First-principles data

Formula & Symmetry & Case & Method & Remark & Result \\
\hline
P diffusion along the (11$\bar{2}$2)[1$\bar{1}$00] symmetric tilt grain boundary in hcp Ru & - & - & r²SCAN & this method missed its lab check & migration barrier of the P_Ru–V_Ru complex in the [1$\bar{1}$00] direction 1.96 eV; migration barrier of the P_Ru–V_Ru complex in the [11$\bar{2}$$\bar{3}$] direction 1.73 eV; migration energy of the P interstitial or interstitialcy along [1$\bar{1}$00] 2.88 eV; migration energy of the P interstitial or interstitialcy along [11$\bar{2}$$\bar{3}$] 2.32 eV \\
the sublimation Mg2(C10H18N2P)4(s) → Mg2(C10H18N2P)4(g) (C10H18N2P has SMILES CC(C)(C)c1n[n-]c(C(C)(C)C)p1) & - & molecular crystal, space group P21/c, 2 formula units per primitive cell, an ordered model of a disordered crystal & r2SCAN+rVV10//rev-vdW-DF2 & the same calculation in rev-vdW-DF2 missed its lab check on differences between like compounds & static sublimation energy without vibrational contributions 226.1 kJ mol⁻¹; approximate solid-to-gas enthalpy change at 298 K (static energy change − 2RT) 221.1 kJ mol⁻¹ \\
zincite (OZn) & - & N$_{O}$–Li$_{i}$, charge +1, spin 1/2, about Cs symmetry, nucleus: Zn with 3 O at 1.97 to 2.00 Å and 1 N at 1.98 Å, 1.98 Å from the atom with the most spin & HSE06 & the isotropic part lacks core polarization & smallest-magnitude principal value of the ⁶⁷Zn hyperfine tensor -3.01 MHz; ⁶⁷Zn principal hyperfine coupling constant (intermediate in magnitude) -11.1 MHz; ⁶⁷Zn principal hyperfine coupling constant (largest in magnitude) -16.6 MHz \\
wurtzite AlN & P63mc & Y on Al's site next to a vacancy of Al, charge -2, spin 1/2, about Cs symmetry, nucleus: Y with 4 N at 2.17 to 2.26 Å, part of the defect, 4.51 Å from the atom with the most spin & PBEsol on HSE06 geometries & - & spin density integrated over the atom's Voronoi cell 0.003 electrons \\
amorphous SiO$_{2}$ with a surface fluorine density of 4.1 nm⁻² & - & C atom (bonded to 2 H and 2 C; C-C 1.52 to 1.53 Å) of intact adsorbed BuPO3H2, coverage 0.69 × 10¹⁴ cm⁻² & r2SCAN ΔSCF on r2SCAN+rVV10 geometries & not checked against measurements; one small patch, and a learned potential made the glass; the surface is metastable, as it has a lower form & core-level C 1s binding-energy shift (relative to C bonded to 2 H and 2 C in gaseous BuPO3H2, 1.52 and 1.53 Å from its heavy neighbours) 0.50 eV; initial-state part of the C 1s shift (relative to C bonded to 2 H and 2 C in gaseous BuPO3H2, 1.52 and 1.53 Å from its heavy neighbours) 1.24 eV; final-state (screening) part of the C 1s shift (relative to C bonded to 2 H and 2 C in gaseous BuPO3H2, 1.52 and 1.53 Å from its heavy neighbours) -0.74 eV \\
c-In$_{2}$O$_{3}$ & - & N$_{O}$–Ti$_{In}$, charge +3, spin 1/2, on the In site with 6 O at a mean 2.19 Å, about C1 symmetry, nucleus: In with 5 O at 2.12 to 2.17 Å and 1 N at 2.52 Å, 2.52 Å from the atom with the most spin & r2SCAN on HSE06 geometries & the isotropic part lacks core polarization & A$_{iso}$(¹¹⁵In) -30.9 MHz; axial hyperfine parameter b for indium-115 (with A∥ = a + 2b) 6.90 MHz \\
polar orthorhombic (Pca21) HfO$_{2}$ with Nd on 6.25% of the cation sites and compensating vacancies on 1.56% of the O sites & - & (111) film, -2% biaxial strain, one Hf$_{30}$Nd$_{2}$O$_{63}$ SQS, lowest-barrier unconstrained switching path found, 32 f.u. & r2SCAN+rVV10 & not checked against measurements & energy barrier to polarisation reversal, ΔE$_{b}$ 32.8 meV per formula unit \\
monoclinic Ga$_{2}$O$_{3}$ & - & Ir$_{Ga}$ defect, charge +2, spin 1, on the Ga site with 6 O at a mean 2.00 Å, about Cs symmetry, nucleus: O with 2 Ga at 1.90 to 2.03 Å and 1 Ir at 1.94 Å, 1.94 Å from the atom with the most spin, mean of 2 alike & HSE06 & - & isotropic hyperfine parameter a for ¹⁷O -9.96 MHz; anisotropic part b of the ¹⁷O hyperfine interaction (A∥ = a$_{iso}$ + 2b) -14.0 MHz; quadrupolar coupling constant χ of oxygen-17 -4.90 MHz; EFG asymmetry parameter η 0.57; spin density integrated over the atom's Voronoi cell 0.160 electrons; atomic s spin population ρ$_{s}$ (PAW sphere) 0.003 electrons \\
adsorbate-free MgO(100) & - & recoil ejection of Mg from the surface, kick 25° from the outward normal at a random open azimuth to the Mg atom with 5 Mg-O bonds to the surface, 0.04 Å below the highest atom, 1.41 nm² cell at 0 K, single trajectory after a 16.2 eV recoil & r2SCAN molecular dynamics & - & peak retarding force on the recoiling magnesium atom 4.80 eV/Å; vertical rise Δz of Mg at maximum force 1.71 Å; emission angle with respect to the normal at the moment the magnesium escapes the surface 58 deg; lateral kinetic energy of the Mg atom as it clears the surface 1.38 eV; instantaneous kinetic energy of the substrate atoms as the Mg breaks clear 1.41 eV; maximum slab-atom displacement d$_{max}$ as the Mg clears the surface 1.61 Å \\
the reactant complex of the gas-phase ligand exchange TiH3Cl + AlH3 → TiH4 + AlH2Cl & - & singlet & ωB97X-D3(BJ) & - & separation of the aluminum and chlorine atoms between which the reaction forms a bond 4.33 Å; Mayer bond order of the Al–Cl bond formed in the reaction 0.00 \\
the reaction CH2NH* → CH2* + NH* on Si-terminated HfSi(210) (axes b < c < a) & - & - & rev-vdW-DF2 & not checked against measurements & reaction energy for separately adsorbed reactants and products -1.08 eV \\
gas-phase silylation reaction WO$_{2}$Cl$_{2}$ + SiHCl$_{3}$ → WO$_{2}$(SiCl$_{3}$)Cl + HCl & - & - & PBE0-D3(BJ)//ωB97X-D3(BJ) & not checked against measurements & H(products) − H(reactants) at 298 K 115.6 kJ mol⁻¹ \\